First-principles data

formula	symmetry	functional	mass density [g/cm3]	energy relative to the most stable decomposition products [meV atom⁻¹]	E<sub>coh</sub> [eV/atom]	density of states at the Fermi level [per eV per atom]
Ti<sub>3</sub>Pt<sub>4</sub>Ge<sub>4</sub>	P-43m	r2SCAN	9.73	248	5.39	1.14